First-principles data

| formula | symmetry | case | functional | calculated bandgap [eV] |
|---|---|---|---|---|
| Ba3Fe2PbSe9 | P-3m1 | - | PBEsol | 0.00 |
| GaBNAs | P-6m2 | -1% biaxial strain in the (0001) plane | B3PW91 | 0.87 |